## RuCl4 + NH3 → RuH(NH2)Cl4 (gas phase, oxidative addition)
r²SCAN-D4 on a saddle from the learned potential OrbMol-v2 results
remark: not checked against measurements; DFT didn't confirm this saddle; a ground state's spin is unsure
transition-state electronic energy relative to the separated reactants (triplet path): 172.8 kJ/mol

## SnO2 (P42/mnm) heavily doped with Br to 1.1×10²¹ cm⁻³ (2.08% substitution of O), periodic array of neutral dopants, at the undoped r2SCAN lattice, site symmetry m
r²SCAN results
remark: not checked against measurements; another form is close in energy, and other methods may prefer it
mean nearest-neighbor distance of Br: 2.460 Å
shortest nearest-neighbor distance of Br: 2.412 Å
longest nearest-neighbor distance of Br: 2.484 Å
displacement of Br from the lattice site: 0.46 Å
mean nearest-neighbor distance of the replaced atom in the undoped host: 2.064 Å
mean linear lattice strain if the cell were freed: 0.879 %

## Rb–Zr pair (neutral atoms, isolated), lowest electronic state found, spin-unrestricted
scalar-relativistic r²SCAN results
expectation value of S² (0.3 Å apart): 3.77
expectation value of S² (0.35 Å apart): 0.76
expectation value of S² (0.4 Å apart): 0.76
expectation value of S² (0.45 Å apart): 0.75
expectation value of S² (0.5 Å apart): 3.75
expectation value of S² (0.6 Å apart): 3.75

## Ga2O3 in the amorphous state, O atom (bonded to 3 Ga; 3.15 Å from the defect) at interstitial H (charge -1; as H on metal; nearest metals Ga at 1.6 Å, Ga at 2.1 Å, Ga at 2.8 Å, Ga at 2.8 Å and Ga at 3.5 Å)
r²SCAN results
remark: not checked against measurements; a learned potential made the glass; usually not the lowest form at this charge; without the cell's charged background, about 0.2 eV higher per unit of positive charge; with the core hole its sign may differ
initial-state O 1s binding-energy shift (relative to its element's mean in the defect-free film): -0.09 eV
initial-state O 1s binding-energy shift (relative to the same atom without the defect): 0.03 eV